First-principles data

LiCuO2 [C2/m], wavelength: 589 | HSE06 with independent particles, at 589 nm | refractive index at 589 nm, if that lies below the direct gap, on HSE06's bands 2.55 | birefringence at 589 nm, if that lies below the direct gap, on HSE06's bands 1.296
3C-carborundum [F-43m], wavelength: 589 | HSE06 with independent particles, at 589 nm | refractive index at 589 nm, if that lies below the direct gap, on HSE06's bands 2.50 | birefringence at 589 nm, if that lies below the direct gap, on HSE06's bands 0.000